aqueous-phase Si–Cl hydrolysis of Si(OH)$_{3}$-Cl by H2O, 3 further explicit waters, in pure water, associative path / ωB97M-V/SMD//B3LYP-D4 (remark: this method missed its lab check) / ΔG‡(25 °C, largest rise from reactants or any earlier minimum) 39.2 kJ mol⁻¹ / log10 of the pseudo-first-order Eyring rate constant per bond in s⁻¹ at 25 °C in pure water 5.9
aqueous cleavage of the Ge-Ge bond of GeH3-GeH3 (a cluster model of germanium) by HF, 3 further explicit waters, etchant at 1 mol/L, direct path with no adduct / r²SCAN-D4/SMD//B3LYP-D4 (remark: this method missed its lab check; ωB97M-V's barriers for Ge and SiGe are far above those from measured etch rates) / ΔG‡(25 °C, largest rise from reactants or any earlier minimum) 149.5 kJ mol⁻¹ / common logarithm of the transition-state theory (TST) rate per bond per second in 1 molar etchant at 25 °C -13.4
the aqueous cleavage of the B-N bond of B(OH)2-NHSiH3 (a cluster model of SiBN) by H3PO4, 3 further explicit waters, etchant at 1 mol/L, associative path / ωB97M-V/SMD//B3LYP-D4 (remark: this method missed its lab check) / ΔG‡(25 °C, largest rise from reactants or any earlier minimum) 51.9 kJ mol⁻¹ / common logarithm of the transition-state theory (TST) rate per bond per second in 1 molar etchant at 25 °C 3.7 / log_10 of the per-bond second-order Eyring rate constant (M⁻¹ s⁻¹) at 25 °C in the dilute limit 3.7
Si–Ge bond oxidation in Si(GeH$_{3}$)(OH)$_{2}$-GeH$_{3}$ (SiGe cluster model) by aqueous H$_{2}$O$_{2}$, 3 further explicit waters, etchant at 1 mol/L, multistep oxidation / DLPNO-CCSD(T)/CBS//B3LYP-D4 plus ωB97M-V/SMD solvation (remark: this method missed its lab check; ωB97M-V's barriers for Ge and SiGe are far above those from measured etch rates) / ΔG‡(25 °C, largest rise from reactants or any earlier minimum) 97.4 kJ mol⁻¹ / common logarithm of the transition-state theory (TST) rate per bond per second in 1 molar etchant at 25 °C -4.3
the aqueous cleavage of the Si-H bond of Si(AsH2)(SiH3)(OH)-H (a cluster model of silicon with arsenic) by HF, 3 further explicit waters, etchant at 1 mol/L, associative path / r²SCAN-D4/SMD//B3LYP-D4 (remark: this method missed its lab check) / ΔG‡(25 °C, largest rise from reactants or any earlier minimum) 53.0 kJ mol⁻¹ / common logarithm of the transition-state theory (TST) rate per bond per second in 1 molar etchant at 25 °C 3.5
splitting of Ge(SiH$_{3}$)$_{2}$(OH)-GeH$_{3}$ (a cluster standing in for SiGe) at its Ge-Ge bond by HF in water, 3 further explicit waters, etchant at 1 mol/L, an alternative to the lowest path found, direct path with no adduct / r²SCAN-D4/SMD//B3LYP-D4 (remark: this method missed its lab check; ωB97M-V's barriers for Ge and SiGe are far above those from measured etch rates) / ΔG‡(25 °C, largest rise from reactants or any earlier minimum) 135.1 kJ mol⁻¹
aqueous cleavage of the Si-O bond of Si(C3H7)(OH)2-OSiH3 (a cluster model of a low-k film or a silane's monolayer) by HF with H3O⁺, 3 further explicit waters, etchant at 1 mol/L, its parts already together, associative path / ωB97M-V/C-PCM//B3LYP-D4 (remark: this method missed its lab check) / ΔG‡(25 °C, largest rise from reactants or any earlier minimum) 65.2 kJ mol⁻¹ / log10 of the reaction rate per bond in 1/s from the Eyring equation at 25 °C with the preassociated etchant complex at 1 M 1.4
Si–N bond scission by NH$_{4}$⁺/HF$_{2}$⁻ in water for the Si(NH$_{2}$)$_{2}$F-NHSiH$_{3}$ cluster model of silicon nitride, 3 further explicit waters, etchant at 1 mol/L, its parts already together, associative path / ωB97M-V/SMD//B3LYP-D4 (remark: this method missed its lab check; probably overstates the barrier, as another protonated group would leave first; another path, with a much lower barrier, may be taken instead; ωB97M-V's Si-N barriers are far below those from measured etch rates) / ΔG‡(25 °C, largest rise from reactants or any earlier minimum) 58.1 kJ mol⁻¹ / log10 of the reaction rate per bond in 1/s from the Eyring equation at 25 °C with the preassociated etchant complex at 1 M 2.6
the aqueous cleavage of the Si-O bond of Si(OH)2F-OSiH3 (a cluster model of SiO2) by HF2⁻, 3 further explicit waters, etchant at 1 mol/L, associative path / DLPNO-CCSD(T)/CBS//B3LYP-D4 plus ωB97M-V/SMD solvation (remark: this method missed its lab check) / ΔG‡(25 °C, largest rise from reactants or any earlier minimum) 41.4 kJ mol⁻¹ / common logarithm of the transition-state theory (TST) rate per bond per second in 1 molar etchant at 25 °C 5.5
aqueous-phase reaction of the HF$_{2}$⁻ anion with the cyclic silicon nitride cluster Si(OH)$_{2}$NH(SiH$_{2}$NH)$_{2}$ that breaks the Si–N bond of Si(OH)$_{2}$-NH, 3 further explicit waters, etchant at 1 mol/L, an alternative to the lowest path found, associative path / LC-ωPBE-D3(BJ)/SMD//B3LYP-D4 (remark: this method missed its lab check; ωB97M-V's Si-N barriers are far below those from measured etch rates) / ΔG‡(25 °C, largest rise from reactants or any earlier minimum) 65.2 kJ mol⁻¹
the aqueous cleavage of the Hf-O bond of Hf(OH)2F-OHf(OH)3 (a cluster model of HfO2) by H3PO4, 3 further explicit waters, etchant at 1 mol/L, a path on which the metal first binds the new group / ωB97M-V/SMD//B3LYP-D4 (remark: this method missed its lab check; the metal has fewer neighbors than in many solids, so may react far more easily than its film; the metal may hold too few waters; ωB97M-V's barriers on metals are below measured ones; forms with a further bridge, which can be much lower, were left out) / ΔG‡(25 °C, largest rise from reactants or any earlier minimum) 73.2 kJ mol⁻¹ / common logarithm of the transition-state theory (TST) rate per bond per second in 1 molar etchant at 25 °C 0.0
Si–O bond cleavage in SiF$_{3}$-OGe(OH)$_{3}$ (a cluster model of SiGe oxide) by HF in aqueous solution, 3 further explicit waters, etchant at 1 mol/L, an alternative to the lowest path found, associative path / PBE0-D3(BJ)/SMD//B3LYP-D4 (remark: this method missed its lab check; the vibrations don't confirm a saddle) / ΔG‡(25 °C, largest rise from reactants or any earlier minimum) 34.5 kJ mol⁻¹
the aqueous cleavage of the In-As bond of In(OH)2(H2O)-AsH2 (a cluster model of InAs) by acid hydrolysis with H3O⁺, 3 further explicit waters, etchant at 1 mol/L, hydrolysis / DLPNO-CCSD(T)/CBS//B3LYP-D4 plus ωB97M-V/SMD solvation (remark: this method missed its lab check; the metal has fewer neighbors than in many solids, so may react far more easily than its film; the metal may hold too few waters; ωB97M-V's barriers on metals are below measured ones) / ΔG‡(25 °C, largest rise from reactants or any earlier minimum) 110.0 kJ mol⁻¹ / common logarithm of the transition-state theory (TST) rate per bond per second in 1 molar etchant at 25 °C -6.5
the aqueous cleavage of the Si-Si bond of SiH2(OH)-SiH2PH2 (a cluster model of phosphorus-doped silicon) by HF2⁻, 3 further explicit waters, etchant at 1 mol/L, an alternative to the lowest path found, associative path / r²SCAN-D4/SMD//B3LYP-D4 (remark: this method missed its lab check) / ΔG‡(25 °C, largest rise from reactants or any earlier minimum) 71.8 kJ mol⁻¹
etch reaction in which H$_{2}$SO$_{4}$ in water breaks the Zn-O bond of Zn(OH)(H$_{2}$O)$_{2}$-OZn(OH)(H$_{2}$O)$_{2}$ (a cluster mimicking IGZO, ITO or another oxide of In, Ga, Zn or Sn), 3 further explicit waters, etchant at 1 mol/L, its parts already together, a path on which the metal first binds the new group / ωB97M-V/C-PCM//B3LYP-D4 (remark: this method missed its lab check; the metal has fewer neighbors than in many solids, so may react far more easily than its film; the metal may hold too few waters; ωB97M-V's barriers on metals are below measured ones; forms with a further bridge, which can be much lower, were left out) / ΔG‡(25 °C, largest rise from reactants or any earlier minimum) 36.1 kJ mol⁻¹ / log10 of the reaction rate per bond in 1/s from the Eyring equation at 25 °C with the preassociated etchant complex at 1 M 6.5
the aqueous cleavage of the Si-O bond of Si(OH)3-OSiH3 (a cluster model of SiO2) by water (helped by H2SO4), 3 further explicit waters, etchant at 1 mol/L, its parts already together, associative path / ωB97M-V/SMD//B3LYP-D4 (remark: this method missed its lab check) / ΔG‡(25 °C, largest rise from reactants or any earlier minimum) 72.7 kJ mol⁻¹ / log10 of the reaction rate per bond in 1/s from the Eyring equation at 25 °C with the preassociated etchant complex at 1 M 0.1